First-principles data

| Formula | Space group | Case | Method | Density of electronic states g(E) within roughly 0.4 eV on either side of the Fermi level [states/eV per atom] |
|---|---|---|---|---|
| YCu3Ga2 | No. 191 | Zn-on-Ga substitution (Zn(Ga)), 1 in 12 | r²SCAN | 0.437 |
| CaAg4Al6 | No. 187 | - | GGA-PBEsol | 0.300 |
| CdMo23Ir8 | I-4m2 | - | r²SCAN | 0.926 |
| LaSc3Zn4 | P4/mmm | Mg substituting for Sc (site 2 of 3), 1 in 12 | r²SCAN | 0.789 |
| Ba2Au3Zn4Ge | No. 115 | neutral Au interstitial (Au(i)), 30-atom cell | HISS | 0.338 |
| Sr5Cu3 | No. 69 | Zn-on-Cu substitution (Zn(Cu)) (8-fold site), 1 in 12 | r²SCAN | 0.687 |
| CaPd3Au2 | P6/mmm | - | HSE | 0.344 |
| La3GaO | No. 123 | neutral Ga interstitial (Ga(i)), 25-atom cell | HSE | 0.602 |